DFT results

1. HfZrTi2O8 (Pmmm, no. 47): HSE06 (remark: doubtful: it includes the strain energy of another functional's geometry) energy of mixing from ZrTiO4 and HfTiO4 in the Pmmm structure 0.295 meV/atom